First-principles data

| crystal | case | theory | remark | result |
|---|---|---|---|---|
| reaction Rh(acac)3* → Rh(CH3C(O)CHC(CH2)O)(acac)2* + H* on Rh(111) precovered with 7.6 H per nm² | 1.57 nm² cell, acac: acetylacetonate | optB88-vdW//rev-vdW-DF2 | the same calculation in rev-vdW-DF2 missed its lab check on clean surfaces' barriers; any barrier to entering the layer is left out | apparent activation barrier, referenced to the gas-phase reactant -1.63 eV |
| reaction Cu(iPr-amd)* → Cu* + iPr-amd* on Al-terminated θ-CuAl2(001) precovered with 21.9 Cu per nm² | 1.83 nm² cell, iPr-amd: N,N'-diisopropylacetamidinate | RPBE//rev-vdW-DF2 | the saddle has no imaginary mode on a rigid slab; the surface itself rearranges; counts from the reactant's rearranged layer; the layer is metastable | apparent activation barrier, referenced to the gas-phase reactant -2.20 eV; ΔEa,app (covered − clean), with gas-phase reference states -0.10 eV |
| reaction Al(CH3)3* → Al(CH3)2* + CH3* on Al/Ni-terminated NiAl(110) precovered with 3.2 CH2CHCH2 per nm² | 0.94 nm² cell | RPBE//rev-vdW-DF2 | the saddle has no imaginary mode on a rigid slab | apparent activation barrier, referenced to the gas-phase reactant 1.45 eV |
| the reaction SiF(CH3)3* → Si(CH3)3* + F* on Mo(110) | - | RPBE//rev-vdW-DF2 | - | apparent activation barrier, referenced to the gas-phase reactant 1.29 eV |
| reaction (CH3)2NNH2* → N(CH3)2* + NH2* on Ru(0001) precovered with 1.9 (EtCp) per nm² | 1.59 nm² cell | optB88-vdW//rev-vdW-DF2 | the same calculation in rev-vdW-DF2 missed its lab check on clean surfaces' barriers; any barrier to entering the layer is left out | apparent activation barrier, referenced to the gas-phase reactant -1.02 eV |
| elementary step HCl* → Cl* + H* over the silicon-terminated (112) facet of tetragonal MoSi2 with oxygen preadsorbed at 14.5 atoms nm⁻² | 1.24 nm² cell | rev-vdW-DF2 | this method missed its lab check on clean surfaces' barriers; the layer has a lower arrangement that the search missed; the surface itself rearranges; the layer rearranges into a higher form than its reference, and a lower one may exist; may include a further rebuilding of the surface | apparent activation barrier, referenced to the gas-phase reactant 0.33 eV; ΔEa,app (covered − clean), with gas-phase reference states 0.39 eV |
| surface step SiF3I(ads) → SiF3(ads) + I(ads) on CsCl-structured RuSi(110) with mixed Ru/Si termination | - | RPBE//rev-vdW-DF2 | - | apparent activation barrier, referenced to the gas-phase reactant 0.69 eV |
| NH3(ads) → NH2(ads) + H(ads) on Ir(111) at a F precoverage of 7.8 nm⁻² | 1.03 nm² cell | rev-vdW-DF2 | this method missed its lab check on clean surfaces' barriers; any barrier to entering the layer is left out | apparent activation barrier, referenced to the gas-phase reactant -0.60 eV |